[HISS] ScSeCl (Pmmn), nanosheet, thickness 1 layer: average electron effective mass = 1.79 m_0
[LDA] Y2CI2 (R-3m), nanosheet, thickness 1 layer: average electron effective mass = 0.28 m_0
[LDA] HgZn2Se3 (Cc): average electron effective mass = 0.03 m_0
[PBEsol] In6Te2SeS12 (I4/m): average electron effective mass = 0.28 m_0
[r2SCAN] Ga3AlAs3Sb (R3m) (remark: doubtful: the gap is so narrow that the bands may be inverted): average electron effective mass = 0.05 m_0
[HSE06] WTe2 (P-6m2), nanosheet, thickness 1 layer: average electron effective mass = 0.27 m_0
[PBEsol] K3NaNb4O12 (Im-3m): average electron effective mass = 0.38 m_0
[mTASK] GaB2N3 (Amm2): average electron effective mass = 0.57 m_0
[r2SCAN] KAg3ZrSe2S2 (Cmm2): average electron effective mass = 0.30 m_0
[r2SCAN+D3(BJ)] Janus SnSSe (P3m1), nanosheet, 5L: average electron effective mass = 0.35 m_0
[r2SCAN] Sr3CaO4 (Pm-3m): average electron effective mass = 0.53 m_0
[PBEsol] GaAs (P42/mnm): average electron effective mass = 0.03 m_0 [lab value: GaAs (phase not stated): electron mass 0.067 m_e (zone centre)]